KErP4O12 (P21) by r2SCAN → formation energy -2.67 eV per atom
Cs2LiCu3F12 (R-3m) by r2SCAN → formation energy -2.22 eV per atom